Calculated properties

Interstitial Ge in zinc-blende SiGe (F-43m) (an ordered alloy, net spin 1 μB at charge +1 and 0 μB at charge 0, in a metastable form at charge +1) was studied in r2SCAN meta-GGA (remark: one charge is never the lowest (negative U); the same atoms are lower as another defect; one vibration describes it poorly; one charge would lose its carrier to a band; from an extrapolated curve; such values missed their lab check), where its Huang–Rhys factor in charge state +1, starting from the geometry of charge state 0 equals 29. A Si vacancy defect in hafnon (hafnium silicate) (charge -1, spin 1/2, about C1 symmetry, nucleus: Hf with 8 O at 2.08 to 2.26 Å, 3.08 Å from the atom with the most spin) was studied in PBEsol on HSE06 geometries, where its local spin population from Voronoi analysis equals 0.006 electrons. gaseous Te(tBu)F⁻ (doublet, anion of: (tert-butyl)fluorotellurium) was studied in ωB97X-D3(BJ), where its ZPE equals 3.334 eV. Within rev-vdW-DF2, CH₂CCH(ads) → CHCCH(ads) + H(ads) on Si-terminated CoSi₂(111) (remark: this method missed its lab check) is found to have an ETS − EIS, with the adsorbed reactant as initial state of 1.34 eV. Within harmonic transition-state theory on optB88-vdW//rev-vdW-DF2, the bond-breaking step MoO₂Br₂* → MoO₂Br* + bromine adatom on molybdenum (110) with a preadsorbed NH density of 7.1 nm⁻² (1.12 nm² cell) (remark: the same calculation in rev-vdW-DF2 missed its lab check on clean surfaces' barriers; the layer rearranges into a higher form than its reference, and a lower one may exist; the layer has a lower arrangement that the search missed; the search may have missed a lower arrangement of the layer; may be too fast, as any rise to the separated fragments isn't counted) is found to have a log10 of the forward rate constant in s⁻¹ at 200 °C of 5.8, a log10 of the forward rate constant in s⁻¹ at 300 °C of 7.0 and a log10 of the forward rate constant in s⁻¹ at 400 °C of 7.8. Within r2SCAN with HSE06 band edges, substitutional vanadium on the C site in 3C-silicon carbide (F4̄3m) (in the growth that favours it most, with chemical potentials relative to the elements of -1.01 eV for V and -0.4 eV for C) (remark: an unsure finite-size correction; not checked against measurements) is found to have a formation energy at the VBM for charge state +3 of 3.50 eV. the reaction SiH* → H* + Si* on Si-terminated PtSi(011) (axes b < a < c) was studied in RPBE//rev-vdW-DF2, where its ETS − EIS, with the adsorbed reactant as initial state equals 0.46 eV. An In atom (bonded to 5 O at 2.04 to 2.33 Å) in amorphous InGaZnO_x (In/Ga/Zn molar ratio 2/3/1) (defect-free, quenched sample 2) was studied in HSE06 on r2SCAN geometries (remark: such values missed their lab check, which had only other elements; a learned potential made the glass), where its QCC C_Q for In-115 equals -229 MHz. Within r2SCAN on HSE06 geometries, substitutional Al on the Si site in low quartz (silica) (charge +1, spin 1, about C2 symmetry, nucleus: O with 1 Si at 1.60 Å and 1 Al at 1.67 Å, 2.79 Å from the atom with the most spin, mean of 2 alike) (remark: HSE06, which gave the structure, may spread the hole too far; in a test radical the isotropic part was over 25% off the all-electron value) is found to have a ¹⁷O hyperfine coupling (Axx + Ayy + Azz)/3 of -8.64 MHz and an axial component of the ¹⁷O hyperfine tensor, (A∥ − A_iso)/2 of -6.93 MHz. an In₂S₃ monolayer (α-In₂Se₃ prototype) (at -2% biaxial strain, in a form with sixfold metals and the middle anion moved along a lattice vector, on the polar form's lattice) was studied in DFT (PBEsol) (remark: not checked against measurements), where its total-energy difference E − E(polar) equals -84.62 meV per 5-atom cell. Within r2SCAN with HSE06 band edges, Re on Al's site in α-Al2O3 (R-3c) (remark: spin-orbit coupling matters here, and is left out; less sure for a partly filled d or f shell; an unsure finite-size correction; the carriers may be the host's own; a charge may not be stable; the host's gap may be too narrow) is found to have a transition level ε(3+/4+) measured from the VBM of 0.72 eV and a transition level ε(3+/4+) measured down from the CBM of 7.39 eV. Within scalar-relativistic r2SCAN, a pair of neutral P and W atoms in vacuum (lowest electronic state found) is found to have a gap from the lowest to the next electron configuration found with the atoms 1.3 Å apart of 0.64 eV, a gap from the lowest to the next electron configuration found with the atoms 1.4 Å apart of 0.77 eV, a gap from the lowest to the next electron configuration found with the atoms 1.5 Å apart of 0.62 eV, a gap from the lowest to the next electron configuration found with the atoms 1.6 Å apart of 0.59 eV, a gap from the lowest to the next electron configuration found with the atoms 1.8 Å apart of 0.68 eV and a gap from the lowest to the next electron configuration found with the atoms 2 Å apart of 0.87 eV. the reaction SiF3I* → SiF2I* + F* on Si-terminated C54-TiSi2(111) was studied in r2SCAN+rVV10//rev-vdW-DF2 (remark: not checked against measurements), where its ΔrE for separately adsorbed species equals -0.23 eV. Y-doped wurtzite Al₀.₇₅Sc₀.₂₅N with Y on 16.7% of cation sites (stress-free, one quasi-random Al28Sc12Y8N48 cell) was studied in r2SCAN meta-GGA, where its low-frequency dielectric constant for E ⊥ c, clamped cell equals 10.36 and its static relative permittivity εr along c at constant strain equals 14.39. An isolated 1.9 nm thick (110) slab of cubic ruthenium aluminide (Pm3̄m) (9 atomic layers, with 7.9 H atoms/nm² adsorbed in an ordered layer on the top face, 300 K, current along [001], by projection on atomic spheres) was studied in r2SCAN meta-GGA (remark: a slightly lower magnetic state may exist), where its ballistic conductance projected onto layer 6 from the top (Al + Ru), normalized to the total equals 11.6 %, its ballistic conductance projected onto layer 7 from the top (Al + Ru), normalized to the total equals 10.3 %, its ballistic conductance projected onto layer 8 from the top (Al + Ru), normalized to the total equals 10.9 % and its ballistic conductance projected onto layer 9 from the top (Al + Ru), normalized to the total equals 13.9 %. A surface Ru atom (bonded to 9 Ru, and to I of the adsorbate; level with the adsorbate-free surface's top heavy atom; one of 3 alike) beside reacted HI (split into I (on Ru) and H (on Ru)) on adsorbate-free Ru(0001) (coverage 0.99 per nm²) was studied in RPBE ΔSCF on r2SCAN+rVV10 geometries (remark: its lab check passed, but had no case like this; other products may be lower), where its Ru 3d5/2 BE (vs. EF, one-point calibration to experiment) equals 279.71 eV and its ΔEB(Ru 3d5/2) relative to the substrate line equals -0.28 eV. the gas-phase reaction SiCl3(CH2CH2CH3) + SiH3NHSiH3 → SiCl2(N(SiH3)2)(CH2CH2CH3) + HCl (second reactant: a molecular model of an imide bridge; surface modeled: silicon nitride) was studied in r2SCAN-D4//ωB97X-D3(BJ) (remark: not checked against measurements; part of the path wasn't followed, so the barrier may be higher), where its activation enthalpy at 298 K relative to the separated reactants on the singlet surface equals 70.0 kJ mol⁻¹. Within transition-state theory on r2SCAN+rVV10, the reaction Al-O + NH3 → Al-NH2 + H-O of one molecule with one Al-O bond in Zr₂Al₂O₇ glass (at one 1.85 Å bond picked as typical, with the attacked Al bonded to 6 O, and the leaving O to 2 Al and 1 Zr at angles of 111° and 114° to the bond) (remark: not checked against measurements; a learned potential made the glass; other bonds change too; may be several orders of magnitude too high; the search is unsure in glasses with a metal; the attacked bond doesn't fully break; no tunnelling or back reaction) is found to have a base-10 logarithm of the unimolecular rate constant in s⁻¹ for reaction of the pre-reactive complex at 25 °C of 9.4 and a lg r at 25 °C (reaction frequency r per bond in s⁻¹, gas uptake equilibrated at 1 bar) of -38.1. Within HISS, interstitial-type O defect near the boundary of non-crystalline Al₂O₃ on non-crystalline InGaZnO₄ (0.8 Å into the amorphous InGaZnO4 from interface 1, bonded to 1 O at charge +2, bonded to 1 Al + 1 Ga + 1 Zn at charge -2) (remark: one site in one model; the same calculation in HSE06 missed its lab check) is found to have a Hubbard U of the defect level, U_eff, with q = +1 as the middle charge state of 0.48 eV. A Zn atom (bonded to 4 O at 1.91 to 2.08 Å) in amorphous InGaZnO_x (In/Ga/Zn molar ratio 3/1/2) (defect-free, quenched sample 6) was studied in r2SCAN meta-GGA (remark: such values missed their lab check; a learned potential made the glass), where its zinc-67 quadrupolar coupling C_Q equals -20.9 MHz and its quadrupole asymmetry parameter η equals 0.81. Within r2SCAN-D4//ωB97X-D3(BJ), the gas-phase dissociative ionization e⁻ + Ni(CO)3(SMe2) → Ni(CO)2(SMe2)⁺ + CO + 2 e⁻ (remark: not checked against measurements; the double hybrid and the other functionals disagree) is found to have a thermodynamic energy threshold E_thr at 0 K of 8.78 eV. Within RPA+rSE@PBEsol//r2SCAN+rVV10, AlCl₃ adsorbed on bare bixbyite-structured In₂O₃(111) (coverage 0.56 per nm², intact) (remark: not checked against measurements; counts from the monomer, though the vapour can be largely dimers) is found to have an E_slab+ads − E_slab − E_ads,free of -3.08 eV. a substrate-free Hf₀.₅Zr₀.₅O₂ film 8 cation layers thick, cut parallel to the (100) plane of the tetragonal P42/nmc crystal (indexed on a 3.6 × 3.6 × 5.2 Å cell, Hf and Zr in alternate planes, with 3 × (O replaced by 2 F) on each face per 37 Å² cell) was studied in one-shot HSE06 on r2SCAN+rVV10 orbitals and geometries (remark: not checked against measurements; it may have no barrier to the lower form; rough, as the bare film leaves this phase; only metastable), where its reaction energy ΔEr of the pristine film with HF, releasing H₂O, per O replaced by 2 F (negative if favourable) equals -1.515 eV. Within r2SCAN+rVV10, the reaction Si-O + NH3 → Si-NH2 + H-O of one molecule with one Si-O bond in MgSiO₃ glass (at one 1.65 Å bond picked for a low transition state, with the attacked Si bonded to 4 O, and the leaving O to 1 Si and 2 Mg at angles of 93° and 113° to the bond) (remark: this method missed its lab check on reaction energies; a learned potential made the glass; other bonds change too; the search is unsure in glasses with a metal) is found to have a reaction energy ΔE referenced to the isolated molecule and the bare glass, negative if favorable of 0.39 eV.